- am-InGaZnO₄, O atom (neighbours Zn at 1.91 Å (which has 4 O), Zn at 2.06 Å (5 O), In at 2.09 Å (5 O), In at 2.28 Å (6 O)), defect-free quenched configuration #6, spectral broadening 1 eV, measured ZnO peak used as the energy calibration standard: r2SCAN with a full core hole (remark: not checked against measurements; a learned potential made the glass) oxygen K-edge photoabsorption cross section at peak 1 of 4 1.13 Mb, cross section at the 2nd of 4 maxima in the O K-edge NEXAFS 0.61 Mb, photoabsorption cross-section σ at the 3rd of 4 O K-edge peaks 0.64 Mb, oxygen K-edge X-ray absorption cross section at peak 4 of 4 0.64 Mb